p(2×2) asymmetric-dimer reconstruction of clean Si(100), surface Si atom (bonded to 3 Si, and to Zr of the adsorbate; 0.2 Å below the adsorbate-free surface's top heavy atom; one of 2 alike) beside intact adsorbed ZrCl4, coverage 0.85 per nm²
functional: HSE06 ΔSCF on r²SCAN+rVV10 geometries
remark: its lab check passed, but had no case like this; partly dissociated, with a bond stretched by over 18%; at best metastable, as a reacted form is lower
Si 2p3/2 core-electron binding energy (CEBE) from the adsorbate-free substrate's vacuum level on a scale anchored to one measured line: 103.56 eV
Si 2p3/2 binding energy shift relative to the substrate peak: -0.73 eV

α-cristobalite SiO2(101) slab with single (Q3) silanols at a coverage of 4.9 nm⁻², Si atom (bonded to 2 Cl, and to O of the surface) of intact adsorbed SiCl2, coverage 0.61 per nm²
functional: r²SCAN ΔSCF on r²SCAN+rVV10 geometries
remark: its lab check passed, but had no case like this; at best metastable, as a reacted form is lower
Si 2p3/2 core-electron binding energy (CEBE) from the adsorbate-free substrate's vacuum level on a scale anchored to one measured line: 107.82 eV
Si 2p3/2 binding energy shift relative to the substrate peak: -0.83 eV
initial-state term of ΔEB(Si 2p3/2) relative to the substrate line: -0.59 eV
core-hole screening contribution to the Si 2p3/2 BE shift relative to the substrate signal: -0.24 eV